DFT results

When a single Mo adatom on W(110) with Pt in a quarter of its top layer is calculated with r2SCAN+rVV10 (remark: the added element's arrangement is assumed), the shortest adatom–W bond length at the global-minimum site is 2.43 Å, the Δz from the clean surface's topmost atom, at the most stable binding site is 1.66 Å, the Bader charge q in the most favorable site is 0.12 e and the adatom local spin magnetic moment, magnitude, by Hirshfeld analysis at the energetically most favorable site is 0.00 μB.